Within DFT (PBE), orthorhombic CsRbFe₄As₄ [Cmmm] (-3.6% biaxial strain in the (100) plane, other dimensions held) is found to have a density of states at the Fermi level of 0.790 states/eV per atom, a spin polarisation near the Fermi level of -66.29 %, a largest spin moment on one atom of 0.964 μB, an energy relative to the unstrained cell of 21.29 meV/atom and a mean in-plane stress, positive in tension of -4.891 GPa. orthorhombic SbNbSe₄ [Cmmm] was studied in DFT (PBE), where its density of states at the Fermi level equals 0.329 states/eV per atom. Within DFT (PBEsol), tetragonal Cs₂CrCl₄ [I4/mmm] (+1% biaxial strain in the (001) plane) is found to have a density of states at the Fermi level of 0.118 states/eV per atom, a spin polarisation near the Fermi level of 100 %, a largest spin moment on one atom of 3.631 μB, an energy relative to the unstrained cell of 0.676 meV/atom and a mean in-plane stress, positive in tension of 0.482 GPa. WC-type HfN was studied in DFT (PBE), where its density of states at the Fermi level equals 0.885 states/eV per atom and its mean Fermi velocity equals 3.170 10⁵ m/s. Within DFT (PBEsol), Ru3Rh2Al5 [P4/mmm] (+2% biaxial strain in the (100) plane, other dimensions held) (remark: doubtful: the k-mesh, or the interpolation on it, may be too coarse) is found to have a density of states at the Fermi level of 0.593 states/eV per atom. Within DFT-LDA, rhombohedral TlInNP [R3m] is found to have a density of states at the Fermi level of 0.187 states/eV per atom. Within DFT (PBEsol), tetragonal SrHfBi₂Sb₄ [P4/mmm] (at 2 GPa) (remark: doubtful: the k-mesh, or the interpolation on it, may be too coarse) is found to have a density of states at the Fermi level of 0.739 states/eV per atom. AgNa2N [P4/mmm] was studied in PBE+D3(BJ), where its density of states at the Fermi level equals 0.244 states/eV per atom and its mean Fermi velocity equals 2.281 10⁵ m/s. tetragonal Cs₂CuCl₄ [I4/mmm] was studied in DFT-LDA, where its density of states at the Fermi level equals 0.490 states/eV per atom and its largest spin moment on one atom equals 0.000 μB. hexagonal MoP [P6₃/mmc] (+3% uniaxial strain along [1-100], other dimensions held) was studied in DFT (PBEsol) (remark: doubtful), where its density of states at the Fermi level equals 0.475 states/eV per atom. Within PBEsol+U, rutile VO2 [P42/mnm] is found to have a density of states at the Fermi level of 0.482 states/eV per atom, a spin polarisation near the Fermi level of 100 % and a largest spin moment on one atom of 1.105 μB. Experiment gives Ni (Fm-3m) an ordered moment of 0.6 μB (fcc, for Ni, 0 K, neutron diffraction). Ni [Fm-3m] was studied in DFT (PBEsol), where its density of states at the Fermi level equals 1.728 states/eV per atom, its mean Fermi velocity equals 2.885 10⁵ m/s, its spin polarisation near the Fermi level equals -79.76 % and its largest spin moment on one atom equals 0.693 μB. Within rVV10, hexagonal FeBN₂ [P6̄m2] is found to have a density of states at the Fermi level of 0.383 states/eV per atom and a mean Fermi velocity of 3.463 10⁵ m/s. Within DFT (PBE), TaMoGe2Si2 [Cm] is found to have a density of states at the Fermi level of 0.282 states/eV per atom. Within DFT-LDA, tetragonal WSiC₂ [P4̄m2] is found to have a density of states at the Fermi level of 0.683 states/eV per atom and a mean Fermi velocity of 4.064 10⁵ m/s. Within SCAN, rhombohedral TlPb [R3̄m] is found to have a density of states at the Fermi level of 0.450 states/eV per atom and a mean Fermi velocity of 11.67 10⁵ m/s. orthorhombic CoB [Cmcm] (-1.2% uniaxial strain along [100]) was studied in DFT (PBEsol), where its density of states at the Fermi level equals 0.338 states/eV per atom and its mean Fermi velocity equals 3.264 10⁵ m/s. cubic Fe₃NiO [Pm3̄m] (on the lattice of Fe3NiN) was studied in DFT (r2SCAN), where its density of states at the Fermi level equals 0.748 states/eV per atom, its spin polarisation near the Fermi level equals -84.44 % and its largest spin moment on one atom equals 2.543 μB. Sn7Ge [P-43m] was studied in DFT (PBE), where its density of states at the Fermi level equals 0.085 states/eV per atom. orthorhombic Sn₂PI [Pmc2₁] (-0.75% biaxial strain in the (100) plane) was studied in DFT-LDA, where its density of states at the Fermi level equals 0.252 states/eV per atom. hcp Sn was studied in WC, where its density of states at the Fermi level equals 0.508 states/eV per atom and its mean Fermi velocity equals 12.58 10⁵ m/s. Within DFT (PBE), trigonal TaNbC [P3m1] (+1.5% biaxial strain in the (11-20) plane) is found to have a density of states at the Fermi level of 0.260 states/eV per atom, an energy relative to the unstrained cell of 9.322 meV/atom and a mean in-plane stress, positive in tension of 6.998 GPa. fcc W was studied in WC, where its density of states at the Fermi level equals 1.371 states/eV per atom. Experimentally, Fe (Fm-3m) has a Young's modulus of 120 GPa (austenite (fcc), 1185 K, dynamic technique) and a C11 of 154 GPa (fcc, 1428 K). Experimentally, Fe (Im-3m) has a shear modulus of 80 GPa (average value for common material). Within DFT (PBE), fcc Fe [Fm-3m] (remark: not the ground state) is found to have a density of states at the Fermi level of 1.402 states/eV per atom, a mean Fermi velocity of 3.889 10⁵ m/s, a spin polarisation near the Fermi level of 12.92 %, a shear modulus (Hill average) of 146.8 GPa, a Young's modulus (Hill average) of 358.1 GPa and an elastic constant C11 of 343.6 GPa.